First-principles data

When MnPS3 in C2/m is calculated with optB88-vdW (remark: not the ground state), the total magnetic moment per atom is 1.00 μB/atom.
We ran WC on LaVZn2 in P4/mmm (on the lattice of LaMnZn2) and found that its total magnetic moment per atom is 0.38 μB/atom.
When Ca2CrNbO6 in P2_1/m, #11 is calculated with PBE+U, the total magnetic moment per atom is 0.00 μB/atom.
We ran r2SCAN on MnSe2O6 in P2_1/c, #14 (+3% strain along the [001] axis, no transverse cell relaxation) and found that its total magnetic moment per atom is 0.33 μB/atom.
When SrCaZrCrO6 in Pmmm, #47 is calculated with PBEsol, the total magnetic moment per atom is 0.20 μB/atom.
When La2CoTiO6 in P4/mmm, #123 is calculated with TPSS, the total magnetic moment per atom is 0.08 μB/atom.
When Fe2NiB3 in Cmcm, #63 (biaxially strained by -4.5% in the (001) plane) is calculated with LDA, the total magnetic moment per atom is 0.00 μB/atom.
When VSi4C4Sn in P3m1, #156 is calculated with PBEsol, the total magnetic moment per atom is 0.21 μB/atom.
We ran r2SCAN on PbCaRu2O6 in I-42m, #121 and found that its total magnetic moment per atom is 0.40 μB/atom.
We ran PBE on MnCu3 in Cmmm, #65 (under uniaxial strain of +0.75% in the [010] direction) (remark: not the ground state) and found that its total magnetic moment per atom is 0.91 μB/atom.
We ran TPSS on Cs6CoZnCl10 in I-42m, #121 (under uniaxial strain of -2.4% in the [110] direction) and found that its total magnetic moment per atom is 0.17 μB/atom.
We ran LDA on TiBiFe2O6 in R3, #146 (remark: not the ground state) and found that its total magnetic moment per atom is 0.90 μB/atom.